Computed values

Zr₂N (space group P4₂/mnm) by DFT (PBEsol) → energy of formation -1.38 eV/atom
Al2GeO5 (space group Cmcm) by hybrid DFT (HSE06) → energy of formation -2.57 eV/atom
Na₂Sr₆Ni (space group Fm-3m) by DFT (r2SCAN) → energy of formation 0.02 eV/atom
Ca2CdAs2 (space group Cm) by DFT (r2SCAN) → energy of formation -1.12 eV/atom
half-Heusler MgCuSb (space group F-43m) by DFT (r2SCAN) → energy of formation -0.34 eV/atom
MoCu₃Si₈P₁₂ (space group P1) by DFT (r2SCAN) → energy of formation -0.18 eV/atom
Na₄MgSi₂Se₆ (space group C2) by r²SCANh → energy of formation -1.16 eV/atom
HfTi2N3 (space group P-3m1) by DFT (r2SCAN) → energy of formation -1.90 eV/atom
Ni₅GeP (space group P4/mmm) by DFT (r2SCAN) → energy of formation -0.39 eV/atom
TiNb₃O₆ (space group R-3) by hybrid DFT (HSE06) → energy of formation -2.69 eV/atom
Ca₆Pd₅ (space group C2/m) by r²SCAN-L → energy of formation -0.61 eV/atom
Bi₁₅Mg₃₂CrO₇₂ (space group P3) by DFT (r2SCAN) → energy of formation -2.06 eV/atom
Na₂Al₂Si₃O₁₀ (space group Fdd2) by DFT (r2SCAN) → energy of formation -2.94 eV/atom; vs observed: Na2Al2Si3O10 (phase not stated): formation enthalpy -1242 kcal/mol (298 K)
Cu₃In₂GaSe₆ (space group C2) by r²SCAN+rVV10 → energy of formation -0.54 eV/atom
ZrCuSiAs (space group P4/nmm) by r²SCAN+rVV10 → energy of formation -0.70 eV/atom
GaV₃O₉ (space group C2/c) by DFT (r2SCAN) → energy of formation -2.40 eV/atom
Pd₉ZnSb₂ (space group P4/mmm) by DFT (PBEsol) → energy of formation -0.41 eV/atom
LaAuO (space group P4/nmm) by r²SCAN+rVV10 → energy of formation -2.40 eV/atom
TaW₇ (space group P4/mmm) by DFT (r2SCAN) → energy of formation -0.06 eV/atom
In₅P₃Te₃ (space group Cm) by r²SCAN+rVV10 → energy of formation -0.35 eV/atom
NbPdGe (space group Pnma) by DFT (r2SCAN) → energy of formation -0.52 eV/atom
LuB₁₂ (space group Fm-3m), spin polarization neglected by r²SCAN+rVV10 → energy of formation -0.27 eV/atom
ZrCu₆Si₂ (space group P-3m1) by DFT (r2SCAN) → energy of formation -0.26 eV/atom
Zr3GaC2 (space group P63/mmc) by DFT (r2SCAN) → energy of formation -0.92 eV/atom
PdPt₃ (space group I4/mmm) by DFT (r2SCAN) → energy of formation -0.02 eV/atom
Zr₅Se₈ (space group Cm) by r²SCAN+D4 → energy of formation -1.52 eV/atom
Ca₃LaO₄ (space group C2/m) by DFT (r2SCAN) → energy of formation -3.09 eV/atom
La₇YAg₈O₁₆ (space group P-1) by r²SCANh → energy of formation -2.40 eV/atom
In3Se4 (space group C2/m) by r²SCAN+rVV10 → energy of formation -0.64 eV/atom
marcasite-type RuAs₂ (space group Pnnm) by DFT (r2SCAN) → energy of formation -0.45 eV/atom
IrVSb₄C₆O₆F₂₆ (space group P1) by r²SCAN+rVV10 → energy of formation -1.97 eV/atom
Ag₂CdSnSeS₃ (space group Cm) by DFT (r2SCAN) → energy of formation -0.44 eV/atom